Q: What does HSE give for PbZn₃Se₄ [P4̄3m]?
A: The volume is 27.0 Å3/atom.

Task: estimate the PET-MAD-S 1.6 (machine-learned potential) result for PtCu [P4/mmm].
Answer: volume 13.5 Å3/atom

Q: What does AM05 give for Ag₂SnSSe₂ [Cmc2₁]?
A: The volume is 26.6 Å3/atom.

Task: estimate the AM05 result for La₂AgSn [Fm3̄m].
Answer: volume 28.3 Å3/atom